Calculated properties

Calculations on BaAs2O6 (P63/mcm) with r²SCAN yield a mean atoms-in-molecules (AIM) charge on Ba of 1.70 e, a mean atoms-in-molecules (AIM) charge on As of 2.86 e and a mean atoms-in-molecules (AIM) charge on O of -1.24 e.
With r²SCAN, we obtain for Mn3S6V (#146) a ΔE_f of -0.96 eV per atom.
With r2SCAN+rVV10, we obtain for Br3Cl3INb3S (#156) an electron effective mass in the ab plane of 7.2 m0 and an electron effective mass along the c axis of 2.0 m0.
With r2SCAN+rVV10 shifted to the HSE06 gap, we obtain for KPrSe4Si (#4) a n(0) of 2.33, a high-frequency dielectric constant ε_∞ of 5.42, an index of refraction at 589 nm of 2.46, an optical birefringence (λ → ∞) of 0.092, an optical birefringence at 589 nm of 0.121 and an Abbe number V_d of 13.